Calculated properties

Formula  Symmetry  Method  Ratio of bulk modulus to shear modulus  Longitudinal wave velocity [km s⁻¹]  Transverse elastic wave velocity vt [km s⁻¹]  Mean sound velocity vm [km s⁻¹]  T_Debye [K]  Amorphous limit of the lattice thermal conductivity [W m-1 K-1]
KCeP4O12  P21  r²SCAN+U  1.36  5.25  3.19  3.53  436  1.1
tetragonal MoNiO6Sr2  -  r²SCAN+U  2.52  6.34  3.23  3.62  468  1.3